DFT (r2SCAN) run on Al2O3 in Pbam finished: energy of formation = -3.2 eV/atom; vs observed: Al2O3 (χ): formation enthalpy = -3.44 eV/atom (298 K)
DFT (r2SCAN) run on triclinic Cu2Hg3Ga2S2Cl6(10-1) surface in P-1 finished: surface energy = 0.1 J/m2
DFT (r2SCAN) run on BaPd3Sb4 in Cmcm, (010) surface finished: surface energy = 0.5 J/m2
Boltzmann equation in r2SCAN+U run on orthorhombic CdNpO4 in Cmmm, temperature: 300 (remark: without scattering by spins) finished: mean lattice thermal conductivity at 300 K by the Boltzmann equation in r2SCAN+U = 9.17 W/(m K), lattice thermal conductivity in r2SCAN+U at 300 K in the worst direction = 5.93 W/(m K)
DFT (r2SCAN) run on KCu3Sn2O6 in C2/m finished: density = 5.50 g/cm³, energy above competing phases = 76 meV/atom, cohesive energy = 4.30 eV/atom
r2SCAN+rVV10 run on rhombohedral CaGeN2 in R-3m finished: density = 5.24 g/cm³, energy above competing phases = 293 meV/atom, cohesive energy = 4.55 eV/atom
the bands' velocities (r2SCAN, with PBEsol's spin-orbit correction) run on orthorhombic ScHf2TiN4 in Cmmm, spin-orbit: if heavy finished: plasma energy in r2SCAN, with any correction for spin-orbit coupling = 6.26 eV
DFT (r2SCAN) run on B3 aluminium phosphide, carriers: holes, per-atom: 0.1 finished: superconducting temperature with 0.1 holes per atom in r2SCAN = 0.9 K, superconducting temperature by anisotropic theory with 0.1 holes per atom in r2SCAN = 0.9 K, electron-phonon coupling λ with 0.1 holes per atom in r2SCAN = 0.41, logarithmic mean energy of the phonons that couple with 0.1 holes per atom in r2SCAN = 21.4 meV